DFT results

| Formula | System | Functional | Remark | Result |
|---|---|---|---|---|
| methylated a-SiO2 (SiOCH model) with 2.8 Si-CH3 and 1.4 OH per nm² | reaction O-H* + HfCpCl3 → O-Hf(C5H5)Cl2* + HCl (HfCpCl3 = trichloro(cyclopentadienyl)hafnium), 1.45 nm² supercell | r²SCAN+rVV10 | this method missed its lab check on barriers; one patch of a glass that a learned potential made; the slab may have a lower form | transition-state energy relative to the adsorbed state 0.49 eV; apparent barrier (transition state vs. separated reactants) -0.30 eV |
| Si(111), with one F on each top Si atom | etch step (*Si)3SiF + MeOH(g) → (*Si)3Si(OCH3) + HF(g) (MeOH replacing F), 1.15 nm² cell | HSE06-D3(BJ)//r²SCAN+rVV10 with a CCSD(T) cluster correction | r2SCAN+rVV10 missed its lab check on barriers | ΔE‡ relative to the adsorbed reactants 0.99 eV; E(TS) − E(separated reactants) 0.69 eV; activation energy of the reverse reaction starting from the adsorbed products 0.76 eV; maximum energy increase from any state to any later state along the reaction path, counting desorption 0.99 eV |